r²SCAN predicts that a (1 1 1)-oriented surface of YCuO3 [Pnma] (remark: may be polar) has an E_surf of 1.4 J/m2.

r²SCAN gives a (0 1 1)-oriented surface of Li3Cu8 [P-1] an E_surf of 1.3 J/m2.

r²SCAN predicts that the (100) surface of Bi3AlTa12O36 [Cm] (remark: may be polar) has an E_surf of 1.1 J/m2.

r²SCAN gives a (1 1 1)-oriented surface of La12Ni6Ga [Im-3] (ISPIN = 1) an E_surf of 0.8 J/m2.

r²SCAN predicts that a (1 1 2)-oriented surface of SmMg2Pt [Cmcm] has an E_surf of 1.1 J/m2.

r²SCAN predicts that a (1 0 0)-oriented surface of CuAlO(AsO4) [P21/c] has an E_surf of 0.9 J/m2.

r²SCAN predicts that a (2 1 0)-oriented surface of Ba2YbTaO6 [Fm-3m] has an E_surf of 1.3 J/m2.

r²SCAN gives a (3 1 0)-oriented surface of BaZn11 [I41/amd] an E_surf of 1.0 J/m2.

r²SCAN+U predicts that a (0 1 0)-oriented surface of TiSnO4 [Cmmm] has an E_surf of 1.1 J/m2.

r²SCAN+U+rVV10 gives a (1 1 0)-oriented surface of LaNi2AsO6 [P1] an E_surf of 1.2 J/m2.

r²SCAN gives a (3 3 1)-oriented surface of pyrochlore Lu2Ti2O7 an E_surf of 1.3 J/m2.

r²SCAN gives a (21-31)-oriented surface of Chevrel-phase NaMo6Se8 an E_surf of 0.4 J/m2.

r²SCAN+rVV10 gives a (1 3 0)-oriented surface of AlSb15Br48 [Cm] an E_surf of 0.2 J/m2.

r²SCAN+rVV10 gives a (1 -1 1)-oriented surface of ordered Hf0.75Zr0.25O2 [P1] (remark: may be polar) an E_surf of 1.9 J/m2.

r²SCAN predicts that a (01-12)-oriented surface of Ba5Cr5O14 [P-3m1] has an E_surf of 0.9 J/m2.

r²SCAN predicts that a (1 1 2)-oriented surface of Sr2IrO3 [Immm] has an E_surf of 0.9 J/m2.

r²SCAN predicts that the (110) surface of Nd2ScSi2 [P4/mbm] has an E_surf of 1.4 J/m2.

r²SCAN predicts that a (1 0 1)-oriented surface of PrIrSn2 [Immm] has an E_surf of 1.1 J/m2.

r²SCAN predicts that a (3 3 1)-oriented surface of half-Heusler TiRhSn has an E_surf of 1.3 J/m2.

r²SCAN gives a (1 1 0)-oriented surface of Heusler YPd2Sn an E_surf of 1.1 J/m2.

r²SCAN gives the (110) surface of Cd2Sb2O7 [Fd-3m] an E_surf of 1.6 J/m2.

r²SCAN predicts that a (2 0 1)-oriented surface of melilite-type Nd2Be2GeO7 has an E_surf of 1.2 J/m2.

PBEsol predicts that a (0 1 3)-oriented surface of MoPt3Si4 [Pnma] has an E_surf of 1.9 J/m2.

r²SCAN gives a (2 0 1)-oriented surface of Zr2AlSi2 [P4/mbm] an E_surf of 1.4 J/m2.